DFT results

Mg2Cd3Te5 (R3m), (11-20) surface, 4.6 Å film by PBEsol+D3 (remark: doubtful: it includes the strain energy of another functional's geometry) => surface energy 0.41 J/m2